At the r2SCAN level, Na2NiH6 (space group Fm-3m) shows an energy of formation of -0.2 eV/atom.